DFT results

r2SCAN run on TaPd5Zn4 (space group P4/mmm) finished: calculated Eg = 0.00 eV
r2SCAN+rVV10 run on trigonal Zn₂Cd₄S₅Te (space group P3m1, trigonal), V_Zn (q = 0) (next to 4 S), 36-atom cell, from the pure elements finished: defect formation energy = 4.03 eV
LDA run on orthorhombic CrZrVHfN₄ (space group Pmm2, orthorhombic) finished: electronic DOS in a window of about ±0.4 eV centered on the Fermi energy = 0.557 states/eV per atom, near-EF spin polarization = 19.64 %, largest single-site spin moment (m_max) = 2.206 μB
r2SCAN run on orthorhombic VNbO₅ (space group Pnma, orthorhombic), Ge_V, 1 in 4 finished: calculated largest gap near EF = 2.448 eV, calculated gap between the highest occupied and lowest unoccupied levels = 0.000 eV
PBEsol run on monoclinic CuAu₅Ag₄ (space group P2/m, monoclinic) finished: formation enthalpy = -0.05 eV atom⁻¹
r2SCAN run on tetragonal Ni₃CoPd₄Ge₄ (space group I4̄2m, tetragonal) finished: electronic DOS in a window of about ±0.4 eV centered on the Fermi energy = 0.272 states/eV per atom, formation energy referenced to the P4/nmm phases of PdNiGe and PdCoGe = -12.18 meV per atom
EAM (force field) run on monoclinic Pt₃Cu₈ (space group C2/m, monoclinic) finished: incompressibility = 161 GPa
PBEsol run on Ni6GeTe2 (space group I4mm), (100) surface, 7.4 Å film finished: mean distance to the closest neighbouring atom = 2.404 Å, vertical distance between the film's topmost and bottommost nuclei = 6.880 Å, minimum nearest-neighbour distance = 2.302 Å